Relaxed structures from a DFT study of atomic Cl adsorbed on Si-terminated NiSi2(111) precovered with 15.6 Si per nm²

They can include metastable forms and reference structures, such as a clean host or a free molecule. Learned potentials proposed many of the starting structures, and made any amorphous part.

A slab (ClNi36Si90), relaxed in rev-vdW-DF2 with the first 54 atoms held:
127
Lattice="11.5344 0 0 -5.7672 9.9891 0 0 0 30" pbc="T T F"
Si 0 2.22 6
Si 3.845 2.22 6
Si 7.69 2.22 6
Si -1.922 5.55 6
Si 1.922 5.55 6
Si 5.767 5.55 6
Si -3.845 8.879 6
Si 0 8.879 6
Si 3.845 8.879 6
Ni 1.922 1.11 6.785
Ni 5.767 1.11 6.785
Ni 9.612 1.11 6.785
Ni 0 4.44 6.785
Ni 3.845 4.44 6.785
Ni 7.69 4.44 6.785
Ni -1.922 7.769 6.785
Ni 1.922 7.769 6.785
Ni 5.767 7.769 6.785
Si 0 0 7.57
Si 3.845 0 7.57
Si 7.69 0 7.57
Si -1.922 3.33 7.57
Si 1.922 3.33 7.57
Si 5.767 3.33 7.57
Si -3.845 6.659 7.57
Si 0 6.659 7.57
Si 3.845 6.659 7.57
Si 1.922 1.11 9.139
Si 5.767 1.11 9.139
Si 9.612 1.11 9.139
Si 0 4.44 9.139
Si 3.845 4.44 9.139
Si 7.69 4.44 9.139
Si -1.922 7.769 9.139
Si 1.922 7.769 9.139
Si 5.767 7.769 9.139
Ni 0 0 9.924
Ni 3.845 0 9.924
Ni 7.69 0 9.924
Ni -1.922 3.33 9.924
Ni 1.922 3.33 9.924
Ni 5.767 3.33 9.924
Ni -3.845 6.659 9.924
Ni 0 6.659 9.924
Ni 3.845 6.659 9.924
Si 0 2.22 10.709
Si 3.845 2.22 10.709
Si 7.69 2.22 10.709
Si -1.922 5.55 10.709
Si 1.922 5.55 10.709
Si 5.767 5.55 10.709
Si -3.845 8.879 10.709
Si 0 8.879 10.709
Si 3.845 8.879 10.709
Si -1.904 3.319 12.277
Si 1.942 3.315 12.276
Si 5.785 3.317 12.277
Si 0.02 6.647 12.276
Si 3.864 6.648 12.277
Si -3.825 6.65 12.277
Si -5.745 9.979 12.276
Si -1.9 9.976 12.276
Si 1.943 9.977 12.276
Ni 0.018 2.209 13.065
Ni 3.863 2.204 13.064
Ni 7.707 2.209 13.065
Ni -1.905 5.54 13.065
Ni 1.942 5.536 13.073
Ni 5.784 5.539 13.077
Ni -3.823 8.871 13.064
Ni 0.022 8.866 13.065
Ni 3.866 8.869 13.073
Si 1.94 1.099 13.864
Si 5.787 1.096 13.862
Si 9.63 1.104 13.86
Si 0.014 4.427 13.86
Si 3.863 4.418 13.855
Si 7.712 4.426 13.86
Si -1.901 7.759 13.862
Si 1.94 7.759 13.857
Si 5.795 7.764 13.855
Si 0.032 2.201 15.417
Si 3.879 2.192 15.418
Si 7.721 2.203 15.416
Si -1.893 5.53 15.416
Si 1.95 5.524 15.416
Si 5.802 5.529 15.418
Si -3.804 8.863 15.418
Si 0.036 8.858 15.418
Si 3.88 8.868 15.416
Ni 1.964 1.085 16.227
Ni 5.81 1.082 16.223
Ni 9.648 1.092 16.22
Ni 0.033 4.416 16.22
Ni 3.88 4.395 16.236
Ni 7.724 4.419 16.219
Ni -1.878 7.745 16.223
Ni 1.961 7.747 16.237
Ni 5.822 7.76 16.237
Si 3.897 6.629 16.812
Si -1.892 3.312 16.966
Si 1.945 3.305 16.972
Si 5.809 3.302 16.97
Si -3.8 6.636 16.971
Si 0.033 6.633 16.973
Si -5.735 9.981 16.972
Si -1.885 9.967 16.97
Si 1.962 9.973 16.973
Si 1.873 1.141 18.636
Si 5.697 1.148 18.633
Si 9.553 1.148 18.638
Si -0.061 4.475 18.638
Si 3.787 4.481 18.648
Si 7.627 4.478 18.639
Si -1.988 7.814 18.633
Si 5.705 7.803 18.648
Si 1.835 7.822 18.651
Si 3.767 6.708 19.493
Si 3.789 0.035 19.606
Si 11.487 0.039 19.581
Si 7.621 0.051 19.588
Si 1.868 3.355 19.581
Si 5.709 3.359 19.583
Si 9.554 3.366 19.587
Si -0.076 6.697 19.588
Si 7.638 6.699 19.584
Cl 3.758 6.715 21.607
